DFT results

When the etch step (*Si)2(*SiH)Si(CH3) + H2O(g) → (*Si)2Si(CH3)(OH) + *SiH2 (H2O breaking the Si-Si dimer bond) on Si(100)(2×1) with two H atoms per dimer (one on each Si) (A_cell = 1.18 nm²) is calculated with transition-state theory on rev-vdW-DF2//r2SCAN+rVV10 (remark: r2SCAN+rVV10 missed its lab check on barriers), the log10 of the forward rate per vacant site (s⁻¹) from the gas at a reactant partial pressure of 1 Torr and 25 °C is -19.7, the log10 of the forward rate per vacant site (s⁻¹) from the gas at a reactant partial pressure of 1 Torr and 250 °C is -10.4, the log10 of the forward rate per vacant site (s⁻¹) from the gas at a reactant partial pressure of 1 Torr and 600 °C is -5.3, the log₁₀ of the surface reaction rate constant k (s⁻¹) from the adsorbed state at 25 °C is -13.4 and the log₁₀ of the surface reaction rate constant k (s⁻¹) from the adsorbed state at 250 °C is -3.3. When a C atom (in C5MoO5; bonded to O and Mo, and to 3 W of the surface; one of 2 alike) of reacted Mo(CO)6 (split into C5MoO5 (on W) and CO (on W)) on uncovered (110) face of tungsten (adsorbate coverage of 0.88 per nm²) is calculated with r2SCAN ΔSCF on r2SCAN+rVV10 geometries (remark: not checked against measurements; other products may be lower), the chemical shift ΔEb of the C 1s photoelectron line after adding the work function of the surface without adsorbates, taking C attached to O and Mo in gas-phase Mo hexacarbonyl as zero is -4.12 eV, the initial-state part of the C 1s shift (relative to C bonded to O and Mo in gaseous hexacarbonylmolybdenum, after adding the adsorbate-free surface's work function) is -0.56 eV and the final-state (screening) part of the C 1s shift (relative to C bonded to O and Mo in gaseous hexacarbonylmolybdenum, after adding the adsorbate-free surface's work function) is -3.56 eV. We ran optB88-vdW//rev-vdW-DF2 on the splitting of surface-bound Al(CH₃CH(CH₂)CH₃)3Cl into the adsorbates Al(CH₃CH(CH₂)CH₃)3 and Cl on θ-CuAl₂(001) terminated by aluminum (remark: this method puts whole depositions too far uphill) and found that its reaction energy with each species adsorbed separately is 0.11 eV. We ran optB88-vdW//r2SCAN+rVV10 on the reaction [C5H9O2]* + Ru(tmm)(CO)3 → [C5H9O2]Ru(tmm)(CO)2* + CO (Ru(tmm)(CO)3 = tricarbonyl(trimethylenemethane)ruthenium) at a full inhibitor layer of pivalic acid (bound by tBuCOOH + OH* → C5H9O2* + H2O; 2.8 per nm²) on amorphous SiO2 with 4.1 OH per nm² (1.45 nm² cell) (remark: not checked against measurements; an unconfirmed saddle; one patch of a glass that a learned potential made; the slab has a lower form) and found that its TS energy relative to separated reactants is 1.16 eV and its surface reaction barrier starting from the adsorbed state is 2.04 eV. We ran LAK on r2SCAN geometries on a Ga atom (bonded to 5 O; 3.16 Å from the defect) at an O vacancy holding one H (charge +1; as H on metal; the missing O was bonded to 3 In and 1 Ga; nearest metals In at 2.2 Å, In at 2.3 Å, Zn at 2.8 Å, In at 2.8 Å and Ga at 3.3 Å) in amorphous In-Ga-Zn-O (In:Ga:Zn = 4:1:1) (remark: such values missed their lab check; a learned potential made the glass; the sign means little, as η is near 1) and found that its ⁷¹Ga quadrupole coupling C_Q (eQV_zz/h) is 6.3 MHz. When perovskite-phase SrSnO₃ ((110)-oriented film under +2% biaxial strain, Pnma phase) is calculated with DFT-LDA (remark: not checked against measurements), the strain energy referenced to the fully relaxed, stress-free cell is 36.9 meV per formula unit and the mean in-plane stress σ∥ (tension positive) is 4.7 GPa. When GaEt3 adsorbed on hydroxylated rutile SnO2(110), with 4.7 terminal OH and 4.7 bridging OH per nm² (coverage 0.78 per nm², intact) is calculated with r2SCAN+rVV10 (remark: not checked against measurements; the gap nearly closes, so it's sensitive to the cell and method; depends on the slab's thickness; at best metastable, as a reacted form is lower in r2SCAN+rVV10), the electronic adsorption energy ΔE_ads, exothermic negative is -1.04 eV. When the gas-phase dissociative ionization e⁻ + PhNHMe → Ph + NHMe⁺ (rearranged) + 2 e⁻ (parent molecule: N-methylaniline) is calculated with B2GP-PLYP-D3(BJ)//ωB97X-D3(BJ) (remark: this method's mean absolute error is over its lab check's limit), the thermochemical threshold Eth(0 K) is 10.22 eV. When the reaction nPrCOOH → C4H7O2* + H* (by O-H scission; nPrCOOH = butanoic acid) on amorphous Al₂O₃ surface with an OH density of 7.2 nm⁻² (in-plane cell area 1.11 nm²) is calculated with optB88-vdW//r2SCAN+rVV10 (remark: not checked against measurements; one patch of a glass that a learned potential made; the slab has a lower form), the ΔEr for forming the adsorbed products from the non-interacting reactants, with the surface annealed is -1.53 eV. When the gas-phase dissociative ionization e⁻ + 2-C4F8 → CF3CFCFCF2⁺ + F + 2 e⁻ (parent molecule: (E)-octafluoro-2-butene) is calculated with ωB97M-V//ωB97X-D3(BJ), the thermochemical threshold Eth(0 K) is 13.21 eV. We ran RPBE//r2SCAN+rVV10 on the reaction Hf* + F* + SiH4(g) → HfH* + SiH3F(g) at a top Hf atom (originally bonded to already come out onto the surface, 6.3 Å from its site, and has 6 F) on fluorinated m-HfO₂(1̄11), F areal density 18.3 × 10¹⁴ cm⁻² (surface: rebuilt, cell area: 1.31 nm²) (remark: not checked against measurements; the surface has many rebuilt forms, and lower ones may exist; the surface is metastable, as it has a lower form) and found that its energy of reaction for ligand uptake is 1.83 eV. When the Nb_W-V_Se defect pair in a free-standing 2H-WSe₂ monolayer is calculated with dielectric-dependent range-separated hybrid r2SCAN (remark: depends on the cell's size; a charge is only barely stable; such values missed their lab check), the (1+/0) charge transition level above the VBM is 0.04 eV, the (1+/0) charge transition level below the CBM is 2.54 eV and the ε(+1/0) vs. vacuum is -5.73 eV. When bis(tert-butylimido)bis(dimethylamido)molybdenum adsorbed on a full inhibitor layer of acetylacetone (enol) (bound by Hacac + NH2* → C5H7O2* + NH3; 3.4 per nm²) on a-Si₃N₄ surface bearing 4.3 NH₂ groups and 4.3 NH groups per nm² (at a gas pressure of 10 Pa, in a 1.16 nm² simulation cell) is calculated with transition-state theory on r2SCAN+rVV10 (remark: not checked against measurements; crowded by its periodic images; one patch of a glass that a learned potential made; the slab has a lower form; with estimated vibrations), the log10 of the equilibrium site occupancy (fraction of sites) by the intact molecule at 250 °C, neglecting reactions is -8.4. When an O atom (in C5H14AlO; bonded to H, C and Al; donating an H bond to O) of reacted AlMe2(OiPr) (turned into C5H14AlO (with H from the slab, on O)) on (111) face of TiN with a full O adlayer, one-third H-capped, occupying the positions of the missing next N layer (adsorbate coverage of 1.08 per nm²) is calculated with r2SCAN on r2SCAN+rVV10 geometries (remark: an idealized termination; other products may be lower; the hole is probably overscreened in this small cell), the q_Bader(O) with the core hole (hole charge included) is -0.80 e and the Bader electrons gained by the adsorbate upon core-hole creation (overestimates the charge transfer) is 0.25. When gas-phase abstraction from ZrF₄ by atomic hydrogen to form ZrF₃ and HF is calculated with ωB97X-D3(BJ), the entropy of the doublet transition state relative to the separated reactants at 298 K and 1 bar is -77.4 J/(mol K) and the ΔE_ZPE (doublet TS minus separated reactants) is 9.2 kJ mol⁻¹. We ran rev-vdW-DF2 on CO_ads → C_ads + O_ads on Ir(111) (C precoverage = 3.9 nm⁻²) (slab cell with a surface area of 1.03 nm²) (remark: not checked against measurements; the search may have missed a lower arrangement of the layer) and found that its reaction energy with each species adsorbed separately is 2.35 eV.